According to PBE0-D3(BJ), the gas-phase reaction As(OH) → As + OH has a As-O distance to the leaving ligand in the reactant of 1.782 Å, a total Wiberg-Mayer bond order to the leaving ligand of 1.03, a relaxed force constant of the bond that breaks of 373 N/m, a Bader charge on the leaving ligand in the reactant of -0.57 e and an electronic dissociation energy to unrelaxed fragments of 319 kJ/mol.